{"formula": "In2Ga2SbP3", "sg": "No. 35", "xc": "GGA-PBE", "formation energy [eV/atom]": -0.2}
{"formula": "ordered Sn0.5Ge0.25Si0.25", "sg": "No. 156", "xc": "LDA", "formation energy [eV/atom]": 0.1}
{"formula": "HfTiNb2Ge8", "sg": "No. 21", "xc": "WC", "formation energy [eV/atom]": -0.5}
{"formula": "CoNi3Si8", "sg": "No. 47", "xc": "LDA", "remark": "doubtful: it includes the strain energy of another functional's geometry", "formation energy [eV/atom]": -0.5}
{"formula": "CsSrBr3 (cesium strontium bromide)", "sg": "No. 62", "xc": "WC", "remark": "doubtful: it includes the strain energy of another functional's geometry", "formation energy [eV/atom]": -2.3}
{"formula": "BiSb7S6Se6", "case": "sheet", "xc": "LDA", "remark": "doubtful: it includes the strain energy of another functional's geometry", "formation energy [eV/atom]": -0.3}
{"formula": "Sr2HfZrO6", "sg": "No. 87", "xc": "LDA", "remark": "doubtful: it includes the strain energy of another functional's geometry", "formation energy [eV/atom]": -3.9}
{"formula": "HfS2 (hafnium disulphide)", "sg": "No. 186", "xc": "GGA-PBE", "remark": "doubtful: it includes the strain energy of another functional's geometry", "formation energy [eV/atom]": -1.6}
{"formula": "BiSbSeTe2", "sg": "No. 160", "case": "2D sheet, number of layers: 1", "xc": "LAK", "remark": "doubtful: it includes the strain energy of another functional's geometry", "formation energy [eV/atom]": -0.1}
{"formula": "MgZnCdO3", "sg": "Cm", "xc": "GGA-PBE", "formation energy [eV/atom]": -1.6}
{"formula": "Si3GeAs4O2", "sg": "No. 1", "xc": "GGA-PBE", "remark": "doubtful: it includes the strain energy of another functional's geometry", "formation energy [eV/atom]": -0.6}
{"formula": "CdI2-type FeBr2", "sg": "P-3m1", "xc": "r2SCAN+rVV10", "formation energy [eV/atom]": -0.9, "measured": "formation enthalpy -248.9 kJ/mol (hexagonal, 298 K)"}